formula; space group; case; method; result
Al₁₆Rh₇Li₆; No. 225; -; r2SCAN; "fraction of incident solar radiation absorbed by a flat surface 40 %; −Re(ε)/Im(ε) at a wavelength of 633 nm 0.73; optical reflectivity at a wavelength of 633 nm 59 %; visible light transmittance of a film 10 nm thick 51 %; 633 nm reflectivity contrast between light polarizations 0 points; intermediate principal plasma energy normalized to the largest 1"
Al₂CaSiO₆; No. 14; -; r2SCAN; mean atomic volume 10.5 A^3/atom
NbFeN₂; No. 194; -; r2SCAN; "density ρ 7.32 g/cc; E_coh per atom 5.86 eV/atom; DOS(EF) 0.141 per eV per atom"
BiTl₅O₄; No. 10; -; optB86b-vdW; mean atomic volume 21.0 A^3/atom
Li₆PCl₃; No. 156; -; r2SCAN; magnetization M 0.00 μB/atom
NbLiS₂; No. 160; -; r2SCAN; "density ρ 4.28 g/cc; energy relative to competing phases 27 meV per atom; E_coh per atom 4.96 eV/atom"
Si₃O₄NF; No. 8; -; HSE06; theoretical E_gap 7.04 eV
Al₂BeS₄; No. 121; -; r2SCAN; theoretical E_gap 3.44 eV
CuK₂P; No. 63; temperature: 600, doping: 21; a relaxation time of 10 fs in r2SCAN with spin-orbit coupling; "maximum n-type power factor at 600 K (τ = 10 fs) 10.3 μW/(cm K²); power factor S²σ at optimal hole doping at 600 K for a relaxation time of 10 fs 19.7 μW/(cm K²)"
Rh₄CaKAs₄; No. 65; -; r2SCAN; "hyperbolic window width ΔE 0.00 eV; chroma in the L*a*b* color space 5; lightness index L* 73; a* -3; b* value 4; lowest of the three principal plasma energies 3.29 eV"
AlGeS₃; No. 148; -; r2SCAN+rVV10; heat of formation -0.77 eV/atom
KCsO₂; No. 194; -; r2SCAN; magnetization M 0.00 μB/atom